## NiRhIn2 (Fm-3m)
DFT-PBEsol results
enthalpy of formation: -0.25 eV per atom

## ZrSe (No. 194)
DFT (r2SCAN) results
enthalpy of formation: -1.30 eV per atom

## Ac₃Co₂NbO₉ (No. 14)
r²SCAN+U results
enthalpy of formation: -3.02 eV per atom

## CaGeN₂ (No. 19)
DFT (r2SCAN) results
enthalpy of formation: -0.79 eV per atom

## In₄GaN₅ (No. 36)
r²SCAN+rVV10 results
enthalpy of formation: -0.25 eV per atom

## Nb3SiC3 (P63/mmc)
DFT-PBEsol results
enthalpy of formation: -0.48 eV per atom

## Lu₂Mg₃Ti₂GeO₁₂ (No. 142)
DFT (r2SCAN) results
enthalpy of formation: -3.14 eV per atom

## α-tungsten trioxide (No. 130)
r²SCAN+U results
enthalpy of formation: -2.20 eV per atom
lab value: WO3 (P21/c): formation enthalpy = -201.45 kcal/mol, or -2.1839 eV/atom (298 K, yellow form)

## ScHfTa2Nb2O3N7 (Cm)
DFT (r2SCAN) results
enthalpy of formation: -1.97 eV per atom

## DyZnGa (Pnma)
DFT (r2SCAN) results
enthalpy of formation: -0.65 eV per atom

## RaCu2O4 (Cmmm)
r²SCAN+U results
enthalpy of formation: -1.38 eV per atom

## Ta3N2 (P63/mmc)
r²SCAN+rVV10 results
enthalpy of formation: -1.08 eV per atom

## Be5P4F10 (P-4m2)
r²SCAN+rVV10 results
enthalpy of formation: -2.72 eV per atom

## Ga₂Al₄O₉ (No. 165)
DFT (r2SCAN) results
enthalpy of formation: -2.89 eV per atom

## Zr₄BN (No. 74)
DFT (r2SCAN) results
enthalpy of formation: -0.91 eV per atom

## Li₄ReO₅ (No. 87)
DFT (r2SCAN) results
enthalpy of formation: -2.08 eV per atom

## In₃GaS₄ (No. 11)
r²SCAN+rVV10 results
enthalpy of formation: -0.70 eV per atom

## Sr2ZrTi(BO3)4 (R-3)
DFT (r2SCAN) results
enthalpy of formation: -3.11 eV per atom

## Cs2AgAu (Fm-3m)
r²SCAN+rVV10 results
enthalpy of formation: -0.08 eV per atom

## antimony arsenide (No. 198)
r²SCAN+rVV10 results
enthalpy of formation: 0.04 eV per atom

## CaPrNiAlO₆ (No. 146)
DFT (r2SCAN) results
enthalpy of formation: -2.70 eV per atom

## Ti4RuOs3 (P4/mmm)
DFT (r2SCAN) results
enthalpy of formation: -0.81 eV per atom

## Cs₂KNi₃O₆ (No. 191)
r²SCAN+U results
enthalpy of formation: -1.18 eV per atom

## TiTe5 (Cmcm)
rev-vdW-DF2 results
enthalpy of formation: -0.35 eV per atom